Simulation summary

Formula; Case; Method; Remark; Result
β-Si3N4(0001) with 6.0 × 10¹⁴ cm⁻² OH and 6.0 × 10¹⁴ cm⁻² NH; "reaction O-H* + Hf(NMe2)4 → O-Hf(NMe2)3* + HNMe2 (Hf(NMe2)4 = tetrakis(dimethylamido)hafnium) at a full inhibitor layer of bis(dimethylamino)dimethylsilane (bound by SiMe2(NMe2)2 + H* → SiC4H12N* + C2H7N; 2.0 per nm²), less one molecule per cell,, A = 1.50 nm², P = 10 Pa"; transition-state theory on HSE06-D3(BJ)//r²SCAN+rVV10; "not checked against measurements; an unconfirmed saddle; the slab has a lower form; with estimated vibrations"; "log10 of the rate constant of the reaction from the adsorbed state in s⁻¹ (250 °C) 11.4; log10 of the reverse rate constant in s⁻¹ (250 °C) 9.6; log10 of the reaction probability per collision (250 °C) 0.0"
bare Ru(0001); "reaction [C4H9S]* + Hf(MeCp)2Me(OMe) → Me* + [C4H9S]Hf(MeCp)2(OMe) (Hf(MeCp)2Me(OMe) = methoxo(methyl)bis(methylcyclopentadienyl)hafnium) at a full inhibitor layer of butanethiol (bound by BuSH → C4H9S* + ½ H2; 5.7 per nm²), less one molecule per cell,, 1.57 nm² cell, gas at 10 Pa"; transition-state theory on rev-vdW-DF2//r²SCAN+rVV10; "not checked against measurements; from a constrained structure, not a true saddle; with estimated vibrations"; log10 of the rate constant of the reaction from the adsorbed state in s⁻¹ (250 °C) -27.5
methylated amorphous SiO2 (a model of SiOCH), with 2.8 Si-CH3 and 1.4 OH per nm²; "reaction [C4H10O3P]* + Ru(PhEt)(Et-chd) → [C4H10O3P]Ru(PhEt)* + Et-chd (Ru(PhEt)(Et-chd) = (1-ethyl-1,4-cyclohexadiene)(ethylbenzene)ruthenium) at a full inhibitor layer of butylphosphonic acid (bound by BuPO3H2 + OH* → PC4H10O3* + H2O; 0.7 per nm²), 1.45 nm² cell, gas at 10 Pa"; transition-state theory on HSE06-D3(BJ)//r²SCAN+rVV10; "not checked against measurements; from a constrained structure, not a true saddle; one patch of a glass that a learned potential made; the constraint may raise the top; the products lie above the transition state; the slab may have a lower form; with estimated vibrations"; log10 of the rate constant of the reaction from the adsorbed state in s⁻¹ (250 °C) -15.1
amorphous Al2O3 with 7.2 OH per nm²; "reaction O-[C3H9Si]* + Hf(NMe2)4 → O-Hf(NMe2)3* + [C3H9Si]NMe2 (Hf(NMe2)4 = tetrakis(dimethylamido)hafnium) at a full inhibitor layer of (dimethylamino)trimethylsilane (bound by SiMe3(NMe2) + H* → SiC3H9* + C2H7N; 2.7 per nm²), 1.11 nm² cell, gas at 10 Pa"; transition-state theory on rev-vdW-DF2//r²SCAN+rVV10; "not checked against measurements; from a constrained structure, not a true saddle; one patch of a glass that a learned potential made; the slab has a lower form; the true top may be higher; with estimated vibrations"; log10 of the rate constant of the reaction from the adsorbed state in s⁻¹ (250 °C) -12.9
amorphous HfO2 with 6.7 OH/nm²; "reaction O-H* + HfCp(NMe2)3 → O-Hf(C5H5)(NMe2)2* + HNMe2 (HfCp(NMe2)3 = (cyclopentadienyl)tris(dimethylamido)hafnium) at a full inhibitor layer of methanethiol (bound by MeSH + OH* → CH3S* + H2O; 3.3 per nm²), A = 1.19 nm², P = 10 Pa"; transition-state theory on ωB97M-V//r²SCAN+rVV10; "not checked against measurements; a spectator ligand has slipped on or left its metal; one patch of a glass that a learned potential made; the top may be a constrained point on the way into the layer; with estimated vibrations"; log10 of the rate constant of the reaction from the adsorbed state in s⁻¹ (250 °C) -9.9
pristine TiN(100); "reaction Ru(EtCp)(dmpd) → Ru(EtCp)* + dmpd* (Ru(EtCp)(dmpd) = (2,4-dimethylpentadienyl)(ethylcyclopentadienyl)ruthenium) at a full inhibitor layer of pyridine (bound by pyridine → C5H4N* + ½ H2; 4.5 per nm²), A = 1.78 nm², P = 10 Pa"; transition-state theory on rev-vdW-DF2//r²SCAN+rVV10; "not checked against measurements; from a constrained structure, not a true saddle; its electronic state is in doubt; with estimated vibrations"; log10 of the rate constant of the reaction from the adsorbed state in s⁻¹ (250 °C) -74.7